DFT results

We ran DFT (r2SCAN) on hexagonal Ta$_2$N (10$\bar{1}$1) (P$\bar{3}$1m, No. 162) (13.4 Å thick film) and found that its surface energy per unit area is 3.06 J/m².
When a neutral O vacancy (site 1 of 6) in Mg2CuTeO6 (P1, no. 1) (30-atom cell, from the pure elements) is calculated with hybrid DFT (HSE06) (remark: doubtful: it includes the strain energy of another functional's geometry), the formation energy is 2.79 eV.
When Ti6C3O2 (C2/m) is calculated with DFT (PBEsol), the average volume per atom is 10.5 Å^3/atom.
We ran r2SCAN+rVV10 on vanadium at the Zr position in cubic ZrNiCu$_4$ (F$\bar{4}$3m, No. 216) (12.5% V doping) and found that its mean density of states in a window of roughly ±0.4 eV centred on E$_F$ is 0.483 states/eV per atom.
We ran HSE12s on an Os$_{\mathrm{Fe}}$ center (site 2 of 3) in rhombohedral FeGa (R$\bar{3}$m, No. 166) (1-in-13 replacement) (remark: doubtful: the run may have ended in a false, metastable or unconverged electronic or spin state) and found that its mean density of states in a window of roughly ±0.4 eV centred on E$_F$ is 0.274 states/eV per atom, its spin polarisation near the Fermi level is -30.04 %, its net spin magnetisation per cell is 32.24 Bohr magnetons and its maximum local spin moment is 3.148 Bohr magnetons.
When a V$_{\mathrm{Ni}}$[0] center (site 4 of 5) in orthorhombic Mn$_2$FePdNi$_8$ (Amm2, No. 38) (24-atom supercell, elemental reference states) is calculated with hybrid DFT (HSE06) (remark: doubtful: it includes the strain energy of another functional's geometry), the formation energy is 2.23 eV.
When orthorhombic Ba$_3$Ga$_2$Si$_2$ (Immm, No. 71) is calculated with DFT (r2SCAN), the mean density of states in a window of roughly ±0.4 eV centred on E$_F$ is 0.403 states/eV per atom.
We ran DFT-LDA on an Au$_{\mathrm{Cu}}$ center (site 4 of 4) in rhombohedral CoCu (R3m, No. 160) (25% Au doping) and found that its mean density of states in a window of roughly ±0.4 eV centred on E$_F$ is 0.970 states/eV per atom, its spin polarisation near the Fermi level is -59.38 %, its net spin magnetisation per cell is 6.036 Bohr magnetons and its maximum local spin moment is 1.586 Bohr magnetons.